Calculated properties

Formula	Space group	Case	Method	Remark	Result	lab value
thortveitite-type indium disilicate	-	-	HSE06@PBE	-	calculated largest spacing between adjacent energy levels near the Fermi level 4.657 eV; calculated electronic gap between occupied and empty levels 4.657 eV	-
face-centered cubic metallic lithium	-	(001)-oriented surface, film thickness 15.1 Å	LDA	-	mean density of states in a window of roughly ±0.2 eV centred on EF 0.444 states/eV per atom	-
TiVSiGe	Pmm2	In substituting for Si, 12.5% In	PBE	-	mean density of states in a window of roughly ±0.4 eV centred on EF 0.726 states/eV per atom	-
orthorhombic MoTi3Si8	Imm2, No. 44	-	PBE	-	mean density of states in a window of roughly ±0.4 eV centred on EF 0.424 states/eV per atom	-
rhombohedral CuCo	R-3m, No. 166	(11-20)-oriented surface, film thickness 5.0 Å	PBE	-	work function Φ 4.41 eV	-
niobium(IV) carbide	-	(110)-oriented slab, about 13 Å thick, with vanadium in place of the outermost niobium	PBEsol	-	work function Φ 4.34 eV	-
Ag2PdSn	Pmmn	-	LDA	-	formation energy -0.22 eV/atom	-
trigonal Ti2WTaN4	P3m1, No. 156	O_{N} defect (site 8 of 8), O doping level: 12.5%	LDA	-	mean density of states in a window of roughly ±0.4 eV centred on EF 0.408 states/eV per atom	-
BaScGa8	C2/m	(010) surface, 9.2 Å film	PBEsol	-	work function Φ 3.82 eV	-
monoclinic CdGeI4	Pm, No. 6	two-dimensional (2D) nanosheet, N = 3 layers	LDA	-	ionization energy 6.04 eV	-
tetragonal AgZr2	I4/mmm, No. 139	(001)-oriented surface, film thickness 11.9 Å	EAM (force field)	-	surface energy σ 1.96 J/m²	-
tetragonal zirconium oxide	-	(100)-oriented surface, film thickness 9.0 Å	HSE06@PBE	-	electron affinity (EA) 1.52 eV	ZrO2 (phase not stated): electron affinity 2.5 eV
rhombohedral SnSi4C5	R3m, No. 160	P_{C} defect (site 5 of 5), substituted fraction x = 1/15	PBE	doubtful	calculated largest spacing between adjacent energy levels near the Fermi level 0.879 eV	-
In3AlPAs3	P3m1	Cd substituting for In (site 3 of 3), 1 in 12	PBEsol	-	calculated largest spacing between adjacent energy levels near the Fermi level 0.297 eV; calculated electronic gap between occupied and empty levels 0.000 eV	-
orthorhombic HgCdS2	Pmn21, No. 31	(100)-oriented surface, film thickness 4.2 Å	r2SCAN	-	average nearest-neighbour interatomic distance 2.461 Å; z_max − z_min of the slab's atomic positions 2.488 Å; closest atom–atom distance 2.457 Å	-
hexagonal BiIn2	P63/mmc, No. 194	(11-20)-oriented surface, film thickness 5.5 Å	PBE	-	average nearest-neighbour interatomic distance 3.227 Å; z_max − z_min of the slab's atomic positions 2.797 Å; closest atom–atom distance 3.151 Å	-